At the HSE06 on r2SCAN geometries level, an O atom (bonded to 2 In and 1 Ga; 3.99 Å from the defect) at interstitial H (charge -1; as a hydroxyl; nearest metals Ga at 2.4 Å, Zn at 2.6 Å, In at 2.6 Å, Ga at 3.0 Å and Ga at 3.1 Å) in low-density amorphous InGaZnO4 (4.75 g/cm³) (remark: such values missed their lab check; a learned potential made the glass; metals trap two of the electrons, and in HSE06 such forms are almost never as stable as charge +1; includes a lasting rearrangement of the glass) shows a quadrupole coupling C_Q of ¹⁷O of 4.02 MHz.
According to HSE06 on r2SCAN geometries, an O atom (bonded to 4 In at 2.07 to 2.42 Å) in amorphous multicomponent oxide with In, Ga and Zn cations in a mole ratio of 3:1:2 (sample 4, generated by quenching, no defect introduced) (remark: such values missed their lab check; a learned potential made the glass) has a quadrupole coupling C_Q of ¹⁷O of -3.43 MHz.